Computed values

[MACE-MPA-0 (machine-learned potential)] CrB-type TaB, Cd on the Ta site, 1 in 14: energy of substitution = 4.2 eV
[r2SCAN] (001) AgAsS surface in Pnma, 14.8 Å film: surface formation energy = 0.8 J m⁻²
[r2SCAN+D3(BJ)] ZrS2 in R-3m, sheet, 5 layers: cleavage energy E_cl = 0.3 J m⁻²
[r2SCAN] VScO4 in Cmcm: strong-absorption edge at α = 10 × 10⁴ cm⁻¹ = 4.010 eV, reflectance at 589 nm = 15.07 %, real part of the complex refractive index at 589 nm = 2.269, extinction coefficient at 589 nm = 0.000, real part of the complex refractive index at 193 nm = 2.153, extinction coefficient at 193 nm = 1.173
[rVV10] RuI3 in P63/mcm, neutral O in an interstitial position, 24-atom cell, I-rich (remark: doubtful: the cells may differ in a second way, such as a distortion that only some of them made, so their differences needn't come from the stated change): energy of formation = -0.6 eV
[PET-OMat-S (machine-learned potential)] Fe2Ti3ZrAs3 in Amm2: G_H = 75.01 GPa, aggregate Young's modulus Y (VRH) = 190.3 GPa, frequency of the highest optical mode at Γ in the computed cell = 339.8 1/cm, ΔE_mix vs. Amm2 Ti4Fe2As3 and Amm2 Zr4Fe2As3 = -4.332 meV/atom, polycrystalline Poisson's ratio ν (Hill average) = 0.268, polycrystalline P-wave velocity = 5.862 km/s
[HSE06] In4CdP4S in R3m, Ge on the In site (site 4 of 4), 1 in 16: computed occupied-unoccupied gap = 0.000 eV
[r2SCAN+SOC] MoW2Ge2Si4 in I4mm, neutral antisite W on the Ge sublattice (next to 4 Mo, 5 Si and 1 W), 36-atom cell: average DOS within approximately ±0.4 eV of the Fermi level = 0.241 states/eV per atom
[r2SCAN+rVV10] NiMg5 in P4/mmm: formation energy from the elements = 0.0 eV atom⁻¹
[PBEsol] (001) InAg8Au2 surface in C2/m, 12.5 Å film: surface formation energy = 1.3 J m⁻²
[SCAN+rVV10] ordered TiSbTe0.75Se0.25 in C2 (remark: doubtful: it includes the strain energy of another functional's geometry): formation energy from the elements = -0.6 eV atom⁻¹
[r2SCAN] (110) HfSiO4 surface in I41/amd, 7.0 Å film: surface formation energy = 1.5 J m⁻²
[MACE-MPA-0+D3(BJ) (machine-learned potential)] ZnAg2SiO4 in I-4 (remark: without LO-TO splitting): ω_max(Γ) = 843 1/cm
[PET-OMAD-S+D3(BJ) (machine-learned potential)] Bi2Cs3Cl9 in P321 (remark: doubtful): average volume per atom = 31 A^3/atom
[PBEsol] ordered GaP0.75As0.25 in R3m, Cd on the Ga site (site 6 of 8), 1 in 24: computed largest eigenvalue gap in the neighborhood of the Fermi level = 0.973 eV, computed occupied-unoccupied gap = 0.000 eV [experiment: GaP0.75As0.25 (alloy, F-43m): band gap 2.12 eV (300 K, indirect, single-crystal epitaxial film, optical measurement)]
[r2SCAN] AlCu6Co in P4/mmm, neutral Al vacancy, 32-atom cell: mean radial displacement of the defect's first coordination shell (positive outward) = -0.034 angstrom, largest host-atom relaxation distance = 0.039 angstrom
[PBEsol] magnetite (Fe3O4), Si on the O site, 6.25% Si (remark: doubtful: the cells may be in different spin or electronic states, so their differences needn't come from the stated change): average DOS within approximately ±0.4 eV of the Fermi level = 0.844 states/eV per atom, spin polarization P close to the Fermi level = -56.06 %, total spin moment m_s of the cell = 29.86 Bohr magnetons, maximum site-projected spin moment = 3.619 Bohr magnetons
[TASK] Cu2SrAs2, film with its surfaces parallel to the (100) planes, about 11 Å thick (on the ordered crystal's own axes), with Ni for the outermost Cu: average DOS within approximately ±0.2 eV of the Fermi level = 0.446 states/eV per atom
[r2SCAN+D3(BJ)-ATM] ordered Mg0.25Cd0.75S0.5Se0.5 in R3m: m_h* (harmonic average over directions) = 0.383 m_0
[r2SCAN+SOC] NbO in Pm-3m, Si on the Nb site, 1 in 12: average DOS within approximately ±0.4 eV of the Fermi level = 0.323 states/eV per atom
[r2SCAN] Al2FeMn in I-4m2: lattice constant a = 3.663 angstrom, unit-cell edge length c = 7.945 angstrom
[HSE06] Al4Ni2RhRu in P4/mmm, Ag on the Ru site, 1 in 4 (remark: doubtful: it includes the strain energy of another functional's geometry): energy of substitution = 2.4 eV
[rVV10] hexagonal GaTe, Rh on the Te site, 1 in 16: energy of substitution = 1.9 eV
[r2SCAN] NbTa2, film with its surfaces parallel to the (10-10) planes, about 12 Å thick ({211} on the underlying cubic axes), with V for the outermost Ta: average DOS within approximately ±0.2 eV of the Fermi level = 0.900 states/eV per atom, spin polarization P close to the Fermi level = 5.10 %, maximum site-projected spin moment = 2.186 Bohr magnetons
[r2SCAN] InSc6S4 in P21/m, neutral In interstitial, 44-atom cell: average DOS within approximately ±0.4 eV of the Fermi level = 0.555 states/eV per atom
[PBEsol] PdNi4Ru in P4/mmm: average volume per atom = 12 A^3/atom
[HSE06] Al2PAs, (110) film, about 8 Å thick: EA = 4.2 eV
[BEEF-vdW] Sc2RuIr, (110) film, about 9 Å thick, with Ag for the outermost Ir: average DOS within approximately ±0.2 eV of the Fermi level = 0.603 states/eV per atom
[r2SCAN] K2NiF6 in Fm-3m, (110) surface, 11.4 Å film: EA = 6.3 eV
[HSE06] ordered Ge0.125Si0.875 in C2/m, neutral Si vacancy (site 4 of 7), 48-atom cell, Ge-rich (remark: doubtful: it includes the strain energy of another functional's geometry): energy of formation = 4.4 eV
[PBEsol] ZrSc4 in C2/m: average DOS within approximately ±0.4 eV of the Fermi level = 1.496 states/eV per atom
[r2SCAN] LaYO3 in P-6m2, neutral Y vacancy, 45-atom cell: mean radial displacement of the defect's first coordination shell (positive outward) = 0.256 angstrom, largest host-atom relaxation distance = 0.291 angstrom